PBEsol run on CsKHfF6 [P3m1], -2.4% biaxial strain in the (0001) plane finished: strain normal to the (0001) plane = 2.285 %
PBE run on rhombohedral ordered AlAs0.5Sb0.5 [R3m], (0001) biaxial strain, ε = -1.6% finished: strain normal to the (0001) plane = 0.818 %
PBE+D3(BJ) run on trigonal W3MoS2Se6 [P3m1], (0001) biaxial strain, ε = +0.8% finished: strain normal to the (0001) plane = -0.296 %
PBEsol run on rhombohedral ordered Ga0.5Al0.5P [R3m], (0001) biaxial strain, ε = +4.5% finished: strain normal to the (0001) plane = -2.106 %
PBE+D3(BJ) run on Ti2S3Se [P3m1], -2.4% biaxial strain in the (0001) plane finished: strain normal to the (0001) plane = 1.145 %
PBE run on rhombohedral CoNiO2 [R-3m], (0001) biaxial strain, ε = -3.6% finished: strain normal to the (0001) plane = 3.962 %
PBE run on rhombohedral ordered Sn0.125Ge0.625Si0.25 [R3m], (0001) biaxial strain, ε = -0.75% finished: strain normal to the (0001) plane = 0.306 %
PBE run on trigonal ordered Si0.5Ge0.5 [P-3m1], (0001) biaxial strain, ε = +1.5% finished: strain normal to the (0001) plane = -0.424 %
PBEsol run on rhombohedral ordered Ge0.9Si0.1 [R3m], (0001) biaxial strain, ε = -1% finished: strain normal to the (0001) plane = 0.365 %
r2SCAN+D3(BJ) run on MoSeS [P-3m1], -1.6% biaxial strain in the (0001) plane finished: strain normal to the (0001) plane = 0.680 %
PBEsol run on rhombohedral Sn2Si3C4Ge [R3m], (0001) biaxial strain, ε = +0.5% finished: strain normal to the (0001) plane = -0.183 %
PBE run on rhombohedral Co2Cu3 [R-3m], (0001) biaxial strain, ε = +1% finished: strain normal to the (0001) plane = -0.608 %
r2SCAN+D3(BJ) run on trigonal SnWS3Se [P3m1], (0001) biaxial strain, ε = +1% finished: strain normal to the (0001) plane = -0.381 %
PBE run on hexagonal Li2Fe3TeO8 [P6_3mc], (0001) biaxial strain, ε = +1.5% finished: strain normal to the (0001) plane = -0.999 %
rev-vdW-DF2 run on trigonal GeBiSb3Te7 [P3m1], (0001) biaxial strain, ε = -2.4% finished: strain normal to the (0001) plane = 2.622 %
PBE run on rhombohedral FeNiTi2O6 [R3], (0001) biaxial strain, ε = +1% finished: strain normal to the (0001) plane = -0.927 %
PBE run on rhombohedral ScInGa2O6 [R3], (0001) biaxial strain, ε = -1.5% finished: strain normal to the (0001) plane = 1.256 %
r2SCAN+rVV10 run on rhombohedral ScGeSbTe4 [R3m], (0001) biaxial strain, ε = +2% finished: strain normal to the (0001) plane = -1.994 %
PBEsol run on L11 NiCu, (0001) biaxial strain, ε = +1% finished: strain normal to the (0001) plane = -0.645 %
rev-vdW-DF2 run on h-BN, (0001) biaxial strain, ε = +0.75% finished: strain normal to the (0001) plane = 0.129 %
PBE+D3(BJ) run on VZrS2Se2 [P-3m1], +1.5% biaxial strain in the (0001) plane finished: strain normal to the (0001) plane = -0.720 %
PBE+D3(BJ) run on trigonal TaSnSe4 [P-3m1], (0001) biaxial strain, ε = -3% finished: strain normal to the (0001) plane = 1.665 %
PBE+D3(BJ) run on W3MoS8 [P-6m2], -2.25% biaxial strain in the (0001) plane finished: strain normal to the (0001) plane = 0.762 %
LDA run on Pb3SiS8 [R-3m], -0.8% biaxial strain in the (0001) plane finished: strain normal to the (0001) plane = 0.463 %
PBE run on rhombohedral LaYAl2O6 [R32], (0001) biaxial strain, ε = -1% finished: strain normal to the (0001) plane = 0.487 %
PBE run on rhombohedral Sn2Pb3Si3 [R3m], (0001) biaxial strain, ε = -1% finished: strain normal to the (0001) plane = 0.525 %
PBE run on ZrNb3C4 [R-3m], +1.5% biaxial strain in the (0001) plane finished: strain normal to the (0001) plane = -0.964 %
LDA run on hexagonal ordered Hf0.5Zr0.5N [P-6m2], (0001) biaxial strain, ε = -1.6% finished: strain normal to the (0001) plane = 0.887 %
PBE run on rhombohedral Cs2Al2SO3 [R-3m], (0001) biaxial strain, ε = +1.5% finished: strain normal to the (0001) plane = -0.814 %
PBE run on α-NaAlO2 [R-3m], +1.2% biaxial strain in the (0001) plane finished: strain normal to the (0001) plane = -0.364 %
PBE run on rhombohedral ZnSnO3 [R32], (0001) biaxial strain, ε = -2.4% finished: strain normal to the (0001) plane = 2.044 %
PBEsol run on rhombohedral ordered InP0.5As0.5 [R3m], (0001) biaxial strain, ε = -3% finished: strain normal to the (0001) plane = 1.920 %